Within PBEsol, 35-nm-thick silicon film containing 6×10²⁰ phosphorus atoms/cm³ on a wafer with 2×10¹⁷ boron atoms/cm³ after heat treatment at 1250 °C for 0.001 seconds is found to have a resistance per square of 134 Ω/sq and a N_active at the surface of 40.5 10¹⁹ cm⁻³.